Simulation summary

BiHf<sub>2</sub> (space group C2/m), spin polarization neglected by r2SCAN+rVV10 → density 13.36 g/cm³, cohesive energy 5.50 eV/atom
ZnCu<sub>2</sub>SiO<sub>4</sub> (space group C2/c) by r2SCAN meta-GGA → formation energy -1.65 eV per atom
HfO2: polar orthorhombic HfO2 with 1 O and 2 Ti added, and 2 Hf removed, in charge state −2, structure 220112 by PBEsol → energy from the start -0.16 eV
β-MgCl2 (space group P-3m1) by DD-RSH-CAM → theoretical excess of the least direct gap over the band gap by DD-RSH-CAM 0.00 eV